- Pb2TiSnO6 [Fm-3m]: PBE formation enthalpy -1.83 eV atom⁻¹
- Al1 N2 Ti1 [P-4m2, no. 115]: PBEsol formation enthalpy -1.32 eV atom⁻¹
- scandium tantalate (ScTaO4) [P-4m2, no. 115]: r2SCAN (remark: doubtful: it includes the strain energy of another functional's geometry) formation enthalpy -3.36 eV atom⁻¹
- TaRuCo2 [P4/mmm]: PET-OMat-S (machine-learned potential) formation enthalpy -0.21 eV atom⁻¹
- Ga2 Ge1 O7 Si1 [Cm, no. 8]: r2SCAN (remark: doubtful: it includes the strain energy of another functional's geometry) formation enthalpy -2.20 eV atom⁻¹
- bismuth chromite (BiCrO3) [P4mm, no. 99]: TPSS (remark: not the ground state; doubtful: it includes the strain energy of another functional's geometry) formation enthalpy -1.59 eV atom⁻¹
- wurtzite InN [P63mc]: MACE-MPA-0+D3(BJ) (machine-learned potential) formation enthalpy -0.05 eV atom⁻¹ [experiment: formation enthalpy = -17 kJ/mol]
- 2H-SiGe: PET-OMAD-S (machine-learned potential) formation enthalpy 0.01 eV atom⁻¹